Within LAK on r2SCAN geometries, an O atom (neighbours Zn at 1.84 Å (which has 3 O), Zn at 1.94 Å (4 O), Zn at 1.95 Å (4 O); 2.95 Å from the defect) at an O vacancy (charge +1; the missing O was bonded to 1 Ga and 3 Zn; nearest metals Ga at 1.7 Å, Zn at 1.7 Å, Zn at 2.2 Å, Zn at 2.6 Å and Zn at 2.9 Å) in amorphous multicomponent oxide with In, Ga and Zn cations in a mole ratio of 1:1:4 (remark: not checked against measurements; a learned potential made the glass; this form is never the stable one in HSE06) is found to have an isotropic ¹⁷O hyperfine coupling of -24.2 MHz, a principal ¹⁷O hyperfine value (smallest in size) of -10.8 MHz, a principal ¹⁷O hyperfine value (middle in size) of -11.0 MHz and a principal ¹⁷O hyperfine value (largest in size) of -50.8 MHz.
Within LAK on r2SCAN geometries, an O atom (neighbours Ga at 1.87 Å (which has 4 O), Ga at 2.03 Å (6 O), Zn at 2.11 Å (4 O), In at 2.28 Å (4 O); 4.24 Å from the defect) at an O vacancy holding one H (charge 0; as H on metal; the missing O was bonded to 1 In and 2 Ga; nearest metals Ga at 1.9 Å, In at 2.6 Å, Ga at 2.7 Å, In at 3.0 Å and In at 3.6 Å) in amorphous multicomponent oxide with In, Ga and Zn cations in a mole ratio of 1:2:1 (remark: not checked against measurements; a learned potential made the glass; this form is never the stable one in HSE06) is found to have an isotropic ¹⁷O hyperfine coupling of -62.1 MHz, a principal ¹⁷O hyperfine value (smallest in size) of -49.7 MHz, a principal ¹⁷O hyperfine value (middle in size) of -50.0 MHz and a principal ¹⁷O hyperfine value (largest in size) of -86.5 MHz.
Within LAK on r2SCAN geometries, an O atom (neighbours Ga at 1.84 Å (which has 3 O), Ga at 2.04 Å (4 O), Zn at 2.11 Å (5 O), In at 2.34 Å (5 O); 2.87 Å from the defect) at an O vacancy (charge +1; the missing O was bonded to 2 Ga and 1 Zn; nearest metals Ga at 1.8 Å, Ga at 1.8 Å, Zn at 2.1 Å, Ga at 2.9 Å and Zn at 3.5 Å) in amorphous multicomponent oxide with In, Ga and Zn cations in a mole ratio of 1:3:2 (remark: not checked against measurements; a learned potential made the glass; this form is never the stable one in HSE06) is found to have an isotropic ¹⁷O hyperfine coupling of -36.1 MHz, a principal ¹⁷O hyperfine value (smallest in size) of -24.1 MHz, a principal ¹⁷O hyperfine value (middle in size) of -24.6 MHz and a principal ¹⁷O hyperfine value (largest in size) of -59.7 MHz.
Within HSE06 on r2SCAN geometries, an O atom (neighbours Ga at 1.89 Å (which has 5 O), In at 2.04 Å (4 O), In at 2.25 Å (6 O); 4.06 Å from the defect) at an O vacancy holding one H (charge 0; as H on metal; the missing O was bonded to 1 In and 3 Zn; nearest metals Zn at 1.7 Å, Zn at 1.9 Å, Zn at 2.6 Å, In at 2.7 Å and Ga at 3.2 Å) in InGaZnO₄ in the amorphous phase (remark: not checked against measurements; a learned potential made the glass; this form is never the stable one in HSE06) is found to have an isotropic ¹⁷O hyperfine coupling of -49.5 MHz, a principal ¹⁷O hyperfine value (smallest in size) of -25.0 MHz, a principal ¹⁷O hyperfine value (middle in size) of -25.3 MHz and a principal ¹⁷O hyperfine value (largest in size) of -98.1 MHz.
An O atom (neighbours Zn at 2.02 Å (which has 4 O), Zn at 2.03 Å (4 O), In at 2.08 Å (4 O), In at 2.29 Å (6 O); 5.34 Å from the defect) at an O vacancy (charge +1; the missing O was bonded to 2 In and 2 Zn; nearest metals Zn at 2.1 Å, Zn at 2.2 Å, In at 2.3 Å, In at 2.6 Å and Zn at 3.3 Å) in amorphous In-Zn oxide (In:Zn = 1:2) was studied in LAK on r2SCAN geometries (remark: not checked against measurements; a learned potential made the glass; it may ionize in a larger cell; this form is never the stable one in HSE06), where its isotropic ¹⁷O hyperfine coupling equals -39.9 MHz, its principal ¹⁷O hyperfine value (smallest in size) equals -30.2 MHz, its principal ¹⁷O hyperfine value (middle in size) equals -30.5 MHz and its principal ¹⁷O hyperfine value (largest in size) equals -59.1 MHz.
An O atom (neighbours Zn at 1.96 Å (which has 3 O), In at 2.16 Å (6 O), In at 2.16 Å (5 O), In at 2.31 Å (6 O); 3.15 Å from the defect) at an O vacancy (charge +1; the missing O was bonded to 1 In and 3 Zn; nearest metals Zn at 1.5 Å, Zn at 2.1 Å, In at 2.5 Å, Zn at 3.5 Å and Ga at 3.6 Å) in amorphous multicomponent oxide with In, Ga and Zn cations in a mole ratio of 2:1:2 was studied in r2SCAN (remark: not checked against measurements; a learned potential made the glass; it may ionize in a larger cell; this form is never the stable one in HSE06), where its isotropic ¹⁷O hyperfine coupling equals -29.4 MHz, its principal ¹⁷O hyperfine value (smallest in size) equals -23.8 MHz, its principal ¹⁷O hyperfine value (middle in size) equals -24.0 MHz and its principal ¹⁷O hyperfine value (largest in size) equals -40.5 MHz.
Within HSE06 on r2SCAN geometries, an O atom (neighbours Ga at 1.88 Å (which has 5 O), Ga at 1.89 Å (4 O), Ga at 1.90 Å (3 O); 2.93 Å from the defect) at an O vacancy (charge +1; the missing O was bonded to 1 In and 2 Ga; nearest metals Ga at 1.8 Å, Ga at 2.0 Å, In at 3.1 Å, Ga at 3.2 Å and Zn at 3.3 Å) in amorphous multicomponent oxide with In, Ga and Zn cations in a mole ratio of 1:4:1 (remark: not checked against measurements; a learned potential made the glass; this form is never the stable one in HSE06) is found to have an isotropic ¹⁷O hyperfine coupling of -63.1 MHz, a principal ¹⁷O hyperfine value (smallest in size) of -54.8 MHz, a principal ¹⁷O hyperfine value (middle in size) of -55.2 MHz and a principal ¹⁷O hyperfine value (largest in size) of -79.4 MHz.
Within r2SCAN, an O atom (neighbours Ga at 1.89 Å (which has 4 O), Ga at 1.89 Å (4 O), Ga at 1.90 Å (3 O); 5.6 Å from the defect) at an O vacancy holding one H (charge 0; as H on metal; the missing O was bonded to 3 Ga; nearest metals Ga at 1.7 Å, Ga at 1.8 Å, Ga at 2.4 Å, Ga at 3.0 Å and Ga at 3.2 Å) in Ga₂O₃ in the amorphous phase (remark: not checked against measurements; a learned potential made the glass; this form is never the stable one in HSE06) is found to have an isotropic ¹⁷O hyperfine coupling of -107 MHz, a principal ¹⁷O hyperfine value (smallest in size) of -85.0 MHz, a principal ¹⁷O hyperfine value (middle in size) of -85.0 MHz and a principal ¹⁷O hyperfine value (largest in size) of -152 MHz.
Within r2SCAN, an O atom (neighbours Ga at 1.84 Å (which has 4 O), In at 2.11 Å (4 O), In at 2.18 Å (5 O); 3.23 Å from the defect) at an O vacancy (charge +1; the missing O was bonded to 4 In; nearest metals In at 1.9 Å, In at 2.3 Å, In at 2.5 Å, In at 2.7 Å and In at 3.6 Å) in amorphous In-Ga-Zn oxide (In:Ga:Zn = 2:1:1) (remark: not checked against measurements; a learned potential made the glass; this form is never the stable one in HSE06) is found to have an isotropic ¹⁷O hyperfine coupling of -47.7 MHz, a principal ¹⁷O hyperfine value (smallest in size) of -38.7 MHz, a principal ¹⁷O hyperfine value (middle in size) of -38.9 MHz and a principal ¹⁷O hyperfine value (largest in size) of -65.5 MHz.
An O atom (neighbours Zn at 1.91 Å (which has 3 O), Zn at 1.93 Å (3 O), Zn at 2.01 Å (3 O), Zn at 2.03 Å (4 O); 2.99 Å from the defect) at an O vacancy (charge +1; the missing O was bonded to 5 Zn; nearest metals Zn at 2.2 Å, Zn at 2.2 Å, Zn at 2.3 Å, Zn at 2.4 Å and Zn at 2.7 Å) in a-Ga-Zn-O (cation ratio Ga:Zn = 1:5) was studied in HSE06 on r2SCAN geometries (remark: not checked against measurements; a learned potential made the glass; it may ionize in a larger cell; this form is never the stable one in HSE06), where its isotropic ¹⁷O hyperfine coupling equals -91.0 MHz, its principal ¹⁷O hyperfine value (smallest in size) equals -82.0 MHz, its principal ¹⁷O hyperfine value (middle in size) equals -83.0 MHz and its principal ¹⁷O hyperfine value (largest in size) equals -107 MHz.
Within HSE06 on r2SCAN geometries, an O atom (neighbours Ga at 1.87 Å (which has 4 O), Ga at 1.88 Å (4 O), Zn at 2.00 Å (3 O); 3.35 Å from the defect) at an O vacancy holding one H (charge 0; as H on metal; the missing O was bonded to 2 Ga and 1 Zn; nearest metals Ga at 1.8 Å, Zn at 2.0 Å, Ga at 2.9 Å, Zn at 3.0 Å and Zn at 3.1 Å) in a-Ga-Zn-O (cation ratio Ga:Zn = 1:1) (remark: not checked against measurements; a learned potential made the glass; this form is never the stable one in HSE06) is found to have an isotropic ¹⁷O hyperfine coupling of -61.2 MHz, a principal ¹⁷O hyperfine value (smallest in size) of -51.7 MHz, a principal ¹⁷O hyperfine value (middle in size) of -51.8 MHz and a principal ¹⁷O hyperfine value (largest in size) of -80.0 MHz.
Within LAK on r2SCAN geometries, an O atom (neighbours Ga at 1.82 Å (which has 4 O), Zn at 2.02 Å (4 O), In at 2.12 Å (5 O); 2.85 Å from the defect) at an O vacancy (charge +1; the missing O was bonded to 1 In, 1 Ga and 2 Zn; nearest metals Zn at 2.1 Å, Zn at 2.1 Å, In at 2.5 Å, Ga at 2.9 Å and Ga at 3.2 Å) in amorphous multicomponent oxide with In, Ga and Zn cations in a mole ratio of 3:1:2 (remark: not checked against measurements; a learned potential made the glass; it may ionize in a larger cell; this form is never the stable one in HSE06) is found to have an isotropic ¹⁷O hyperfine coupling of -40.7 MHz, a principal ¹⁷O hyperfine value (smallest in size) of -36.0 MHz, a principal ¹⁷O hyperfine value (middle in size) of -36.1 MHz and a principal ¹⁷O hyperfine value (largest in size) of -50.1 MHz.
Within r2SCAN, an O atom (neighbours Ga at 1.86 Å (which has 4 O), Ga at 1.91 Å (4 O), Ga at 2.04 Å (4 O); 2.67 Å from the defect) at an O vacancy holding one H (charge 0; as H on metal; the missing O was bonded to 2 In and 1 Ga; nearest metals In at 1.8 Å, Ga at 1.9 Å, In at 2.4 Å, Ga at 3.2 Å and Ga at 3.3 Å) in a-In-Ga-O (cation ratio In:Ga = 1:2) (remark: not checked against measurements; a learned potential made the glass; it may ionize in a larger cell; this form is never the stable one in HSE06) is found to have an isotropic ¹⁷O hyperfine coupling of -54.4 MHz, a principal ¹⁷O hyperfine value (smallest in size) of -47.4 MHz, a principal ¹⁷O hyperfine value (middle in size) of -47.7 MHz and a principal ¹⁷O hyperfine value (largest in size) of -68.0 MHz.
An O atom (neighbours Zn at 1.96 Å (which has 4 O), In at 2.14 Å (5 O), In at 2.20 Å (5 O), In at 2.30 Å (4 O); 4.06 Å from the defect) at an O vacancy (charge +1; the missing O was bonded to 3 In; nearest metals In at 2.3 Å, In at 2.4 Å, In at 2.8 Å, In at 3.0 Å and In at 3.2 Å) in amorphous In-Zn oxide (In:Zn = 5:1) was studied in HSE06 on r2SCAN geometries (remark: not checked against measurements; a learned potential made the glass; it may ionize in a larger cell; this form is never the stable one in HSE06), where its isotropic ¹⁷O hyperfine coupling equals -68.6 MHz, its principal ¹⁷O hyperfine value (smallest in size) equals -60.7 MHz, its principal ¹⁷O hyperfine value (middle in size) equals -61.2 MHz and its principal ¹⁷O hyperfine value (largest in size) equals -83.8 MHz.
An O atom (neighbours Zn at 2.16 Å (which has 5 O), In at 2.18 Å (5 O), In at 2.20 Å (5 O), In at 2.26 Å (5 O); 2.82 Å from the defect) at an O vacancy (charge +1; the missing O was bonded to 4 In; nearest metals In at 2.2 Å, In at 2.3 Å, In at 2.4 Å, In at 2.5 Å and In at 3.2 Å) in amorphous multicomponent oxide with In, Ga and Zn cations in a mole ratio of 4:2:3 was studied in LAK on r2SCAN geometries (remark: not checked against measurements; a learned potential made the glass; it may ionize in a larger cell; this form is never the stable one in HSE06), where its isotropic ¹⁷O hyperfine coupling equals -78.0 MHz, its principal ¹⁷O hyperfine value (smallest in size) equals -71.0 MHz, its principal ¹⁷O hyperfine value (middle in size) equals -71.0 MHz and its principal ¹⁷O hyperfine value (largest in size) equals -91.0 MHz.
An O atom (neighbours Ga at 1.89 Å (which has 4 O), Ga at 1.91 Å (3 O), Ga at 2.02 Å (5 O); 3.48 Å from the defect) at an O vacancy (charge +1; the missing O was bonded to 3 Ga; nearest metals Ga at 2.0 Å, Ga at 2.0 Å, Ga at 2.4 Å, In at 3.4 Å and Ga at 3.7 Å) in a-In-Ga-O (cation ratio In:Ga = 1:1) was studied in r2SCAN (remark: not checked against measurements; a learned potential made the glass; it may ionize in a larger cell; this form is never the stable one in HSE06), where its isotropic ¹⁷O hyperfine coupling equals -49.1 MHz, its principal ¹⁷O hyperfine value (smallest in size) equals -41.0 MHz, its principal ¹⁷O hyperfine value (middle in size) equals -41.3 MHz and its principal ¹⁷O hyperfine value (largest in size) equals -65.0 MHz.
Within HSE06 on r2SCAN geometries, an O atom (neighbours Zn at 1.91 Å (which has 4 O), Zn at 1.99 Å (4 O), Zn at 2.08 Å (4 O), In at 2.27 Å (6 O); 2.49 Å from the defect) at an O vacancy holding two H (charge +1; as two H on metals; the missing O was bonded to 1 In and 3 Zn; nearest metals Zn at 2.0 Å, Zn at 2.1 Å, In at 2.2 Å, Zn at 2.8 Å and Zn at 3.3 Å) in amorphous multicomponent oxide with In, Ga and Zn cations in a mole ratio of 3:1:1 (remark: a learned potential made the glass; the structure isn't a minimum in HSE06; this form is never the stable one in HSE06) is found to have an isotropic ¹⁷O hyperfine coupling of -13.6 MHz, a principal ¹⁷O hyperfine value (smallest in size) of 11.6 MHz, a principal ¹⁷O hyperfine value (middle in size) of 12.0 MHz and a principal ¹⁷O hyperfine value (largest in size) of -64.3 MHz.
Within HSE06 on r2SCAN geometries, an O atom (neighbours Zn at 1.96 Å (which has 4 O), Zn at 2.04 Å (4 O), Zn at 2.06 Å (4 O), In at 2.11 Å (4 O); 3.11 Å from the defect) at an O vacancy (charge +1; the missing O was bonded to 2 In and 2 Zn; nearest metals Zn at 2.0 Å, In at 2.3 Å, Zn at 2.5 Å, In at 2.9 Å and Zn at 3.3 Å) in a-In-Zn-O (cation ratio In:Zn = 1:5) (remark: not checked against measurements; a learned potential made the glass; it may ionize in a larger cell; this form is never the stable one in HSE06) is found to have an isotropic ¹⁷O hyperfine coupling of -73.2 MHz, a principal ¹⁷O hyperfine value (smallest in size) of -62.9 MHz, a principal ¹⁷O hyperfine value (middle in size) of -63.0 MHz and a principal ¹⁷O hyperfine value (largest in size) of -93.6 MHz.
Within LAK on r2SCAN geometries, an O atom (neighbours Ga at 1.86 Å (which has 4 O), Ga at 1.91 Å (4 O), Ga at 1.94 Å (3 O); 2.65 Å from the defect) at an O vacancy (charge +1; the missing O was bonded to 2 In and 1 Ga; nearest metals Ga at 1.8 Å, In at 2.5 Å, In at 2.5 Å, Zn at 2.9 Å and Ga at 3.0 Å) in amorphous multicomponent oxide with In, Ga and Zn cations in a mole ratio of 2:3:1 (remark: not checked against measurements; a learned potential made the glass; it may ionize in a larger cell; this form is never the stable one in HSE06) is found to have an isotropic ¹⁷O hyperfine coupling of -79.4 MHz, a principal ¹⁷O hyperfine value (smallest in size) of -71.1 MHz, a principal ¹⁷O hyperfine value (middle in size) of -71.4 MHz and a principal ¹⁷O hyperfine value (largest in size) of -95.8 MHz.
An O atom (neighbours Ga at 1.79 Å (which has 3 O), Zn at 1.94 Å (4 O), Zn at 1.96 Å (4 O); 3.23 Å from the defect) at an O vacancy (charge +1; the missing O was bonded to 1 Ga and 2 Zn; nearest metals Zn at 1.7 Å, Ga at 1.9 Å, Zn at 2.5 Å, Zn at 3.4 Å and Zn at 3.4 Å) in a-Ga-Zn-O (cation ratio Ga:Zn = 1:2) was studied in LAK on r2SCAN geometries (remark: not checked against measurements; a learned potential made the glass; this form is never the stable one in HSE06), where its isotropic ¹⁷O hyperfine coupling equals -24.1 MHz, its principal ¹⁷O hyperfine value (smallest in size) equals -12.7 MHz, its principal ¹⁷O hyperfine value (middle in size) equals -13.3 MHz and its principal ¹⁷O hyperfine value (largest in size) equals -46.4 MHz.
Within LAK on r2SCAN geometries, an O atom (neighbours Ga at 1.84 Å (which has 3 O), Zn at 1.93 Å (4 O), In at 2.15 Å (5 O); 3.18 Å from the defect) at an O vacancy (charge +1; the missing O was bonded to 2 In, 1 Ga and 1 Zn; nearest metals Ga at 2.0 Å, Zn at 2.5 Å, In at 2.7 Å, In at 3.1 Å and In at 3.6 Å) in amorphous multicomponent oxide with In, Ga and Zn cations in a mole ratio of 3:2:1 (remark: not checked against measurements; a learned potential made the glass; it may ionize in a larger cell; this form is never the stable one in HSE06) is found to have an isotropic ¹⁷O hyperfine coupling of -72.7 MHz, a principal ¹⁷O hyperfine value (smallest in size) of -63.9 MHz, a principal ¹⁷O hyperfine value (middle in size) of -64.3 MHz and a principal ¹⁷O hyperfine value (largest in size) of -89.7 MHz.
An O atom (neighbours In at 2.07 Å (which has 6 O), In at 2.16 Å (4 O), In at 2.28 Å (6 O), In at 2.51 Å (6 O); 3.25 Å from the defect) at an O vacancy (charge +1; the missing O was bonded to 2 In and 1 Ga; nearest metals In at 1.9 Å, In at 2.0 Å, Ga at 2.8 Å, In at 3.2 Å and In at 4.0 Å) in amorphous multicomponent oxide with In, Ga and Zn cations in a mole ratio of 4:1:1 was studied in HSE06 on r2SCAN geometries (remark: not checked against measurements; a learned potential made the glass; it may ionize in a larger cell; this form is never the stable one in HSE06), where its isotropic ¹⁷O hyperfine coupling equals -37.5 MHz, its principal ¹⁷O hyperfine value (smallest in size) equals -29.9 MHz, its principal ¹⁷O hyperfine value (middle in size) equals -30.0 MHz and its principal ¹⁷O hyperfine value (largest in size) equals -52.6 MHz.
Within LAK on r2SCAN geometries, an O atom (neighbours Ga at 1.85 Å (which has 4 O), Ga at 1.87 Å (4 O), Zn at 1.94 Å (4 O); 5.59 Å from the defect) at an O vacancy holding one H (charge 0; as H on metal; the missing O was bonded to 2 Ga and 2 Zn; nearest metals Zn at 1.7 Å, Ga at 2.1 Å, Zn at 2.4 Å, Ga at 2.5 Å and Ga at 3.5 Å) in amorphous Ga-Zn oxide (Ga:Zn = 2:1) (remark: not checked against measurements; a learned potential made the glass; this form is never the stable one in HSE06) is found to have an isotropic ¹⁷O hyperfine coupling of -104 MHz, a principal ¹⁷O hyperfine value (smallest in size) of -94.0 MHz, a principal ¹⁷O hyperfine value (middle in size) of -94.0 MHz and a principal ¹⁷O hyperfine value (largest in size) of -125 MHz.
Within HSE06 on r2SCAN geometries, an O atom (neighbours Zn at 1.96 Å (which has 3 O), In at 2.10 Å (6 O), Zn at 2.10 Å (5 O), In at 2.21 Å (5 O); 3.01 Å from the defect) at an O vacancy (charge +1; the missing O was bonded to 2 In and 2 Zn; nearest metals Zn at 1.7 Å, In at 2.1 Å, In at 2.2 Å, Zn at 2.9 Å and Zn at 3.4 Å) in amorphous In-Ga-Zn oxide (In:Ga:Zn = 5:1:3) (remark: not checked against measurements; a learned potential made the glass; the structure isn't a minimum in HSE06; it may ionize in a larger cell; this form is never the stable one in HSE06) is found to have an isotropic ¹⁷O hyperfine coupling of -41.4 MHz, a principal ¹⁷O hyperfine value (smallest in size) of -34.1 MHz, a principal ¹⁷O hyperfine value (middle in size) of -34.3 MHz and a principal ¹⁷O hyperfine value (largest in size) of -55.9 MHz.
An O atom (neighbours Ga at 2.02 Å (which has 5 O), In at 2.07 Å (4 O), In at 2.11 Å (5 O); 2.94 Å from the defect) at an O vacancy (charge +1; the missing O was bonded to 4 In; nearest metals In at 2.1 Å, In at 2.2 Å, In at 2.4 Å, In at 2.5 Å and Ga at 3.4 Å) in amorphous In-Ga oxide (In:Ga = 2:1) was studied in HSE06 on r2SCAN geometries (remark: not checked against measurements; a learned potential made the glass; it may ionize in a larger cell; this form is never the stable one in HSE06), where its isotropic ¹⁷O hyperfine coupling equals -62.0 MHz, its principal ¹⁷O hyperfine value (smallest in size) equals -48.9 MHz, its principal ¹⁷O hyperfine value (middle in size) equals -49.5 MHz and its principal ¹⁷O hyperfine value (largest in size) equals -87.4 MHz.
An O atom (neighbours Ga at 1.86 Å (which has 4 O), Zn at 1.94 Å (4 O), Ga at 2.03 Å (4 O); 2.26 Å from the defect) at an O vacancy holding two H (charge +1; as one H on metal and a hydroxyl; the missing O was bonded to 3 Ga; nearest metals Ga at 1.8 Å, Ga at 1.9 Å, Ga at 2.3 Å, Zn at 2.8 Å and Ga at 3.0 Å) in amorphous Ga-Zn oxide (Ga:Zn = 5:1) was studied in r2SCAN (remark: not checked against measurements; a learned potential made the glass; this form is never the stable one in HSE06), where its isotropic ¹⁷O hyperfine coupling equals -86.0 MHz, its principal ¹⁷O hyperfine value (smallest in size) equals -72.0 MHz, its principal ¹⁷O hyperfine value (middle in size) equals -73.0 MHz and its principal ¹⁷O hyperfine value (largest in size) equals -112 MHz.
Within HSE06 on r2SCAN geometries, an O atom (neighbours Zn at 1.92 Å (which has 4 O), Zn at 1.95 Å (4 O), Zn at 1.97 Å (3 O), In at 2.28 Å (6 O); 3.37 Å from the defect) at an O vacancy (charge +1; the missing O was bonded to 1 In and 2 Zn; nearest metals Zn at 1.7 Å, Zn at 2.0 Å, In at 2.4 Å, In at 3.4 Å and Zn at 3.6 Å) in amorphous In-Zn oxide (In:Zn = 1:1) (remark: not checked against measurements; a learned potential made the glass; the structure isn't a minimum in HSE06; it may ionize in a larger cell; this form is never the stable one in HSE06) is found to have an isotropic ¹⁷O hyperfine coupling of -41.2 MHz, a principal ¹⁷O hyperfine value (smallest in size) of -32.0 MHz, a principal ¹⁷O hyperfine value (middle in size) of -32.2 MHz and a principal ¹⁷O hyperfine value (largest in size) of -59.4 MHz.
Within LAK on r2SCAN geometries, an O atom (neighbours Ga at 1.88 Å (which has 4 O), Ga at 1.90 Å (4 O), Ga at 2.01 Å (4 O); 2.87 Å from the defect) at an O vacancy (charge +1; the missing O was bonded to 3 Ga; nearest metals Ga at 1.7 Å, Ga at 1.9 Å, Ga at 2.2 Å, Ga at 3.4 Å and Ga at 3.5 Å) in amorphous In-Ga oxide (In:Ga = 1:5) (remark: not checked against measurements; a learned potential made the glass; this form is never the stable one in HSE06) is found to have an isotropic ¹⁷O hyperfine coupling of -96.0 MHz, a principal ¹⁷O hyperfine value (smallest in size) of -82.0 MHz, a principal ¹⁷O hyperfine value (middle in size) of -82.0 MHz and a principal ¹⁷O hyperfine value (largest in size) of -125 MHz.
Within r2SCAN, an O atom (neighbours Zn at 2.04 Å (which has 5 O), In at 2.07 Å (3 O), In at 2.18 Å (6 O), In at 2.27 Å (6 O); 2.77 Å from the defect) at an O vacancy (charge +1; the missing O was bonded to 1 In and 2 Zn; nearest metals In at 1.4 Å, Zn at 2.5 Å, Zn at 2.8 Å, In at 3.0 Å and Zn at 3.2 Å) in amorphous In-Ga-Zn oxide (In:Ga:Zn = 2:1:3) (remark: not checked against measurements; a learned potential made the glass; this form is never the stable one in HSE06) is found to have an isotropic ¹⁷O hyperfine coupling of -42.6 MHz, a principal ¹⁷O hyperfine value (smallest in size) of -27.1 MHz, a principal ¹⁷O hyperfine value (middle in size) of -27.9 MHz and a principal ¹⁷O hyperfine value (largest in size) of -73.0 MHz.
An O atom (neighbours Zn at 1.98 Å (which has 4 O), Zn at 2.00 Å (4 O), In at 2.17 Å (6 O), In at 2.22 Å (6 O); 4.87 Å from the defect) at interstitial H (charge 0; as H on metal; nearest metals Zn at 1.7 Å, Zn at 2.0 Å, Ga at 2.6 Å, Ga at 3.3 Å and In at 3.3 Å) in amorphous multicomponent oxide with In, Ga and Zn cations in a mole ratio of 1:1:2 was studied in r2SCAN (remark: a learned potential made the glass; the structure isn't a minimum in HSE06; this form is never the stable one in HSE06), where its isotropic ¹⁷O hyperfine coupling equals -10.8 MHz, its principal ¹⁷O hyperfine value (smallest in size) equals -0.2 MHz, its principal ¹⁷O hyperfine value (middle in size) equals -0.4 MHz and its principal ¹⁷O hyperfine value (largest in size) equals -31.9 MHz.